Simulation summary

CH3CH2I(ads) on I-precovered Ir(111) with an I areal density of 4.8 × 10^14 cm⁻², 1.03 nm² surface supercell / rev-vdW-DF2 / d_min(I–Ir), adsorbate I to surface Ir: 2.71 Å / maximum C–H bond distance in the adsorbate: 1.10 Å / intra-adsorbate C–C bond length: 1.51 Å / internal C-I bond length of the adsorbate: 2.20 Å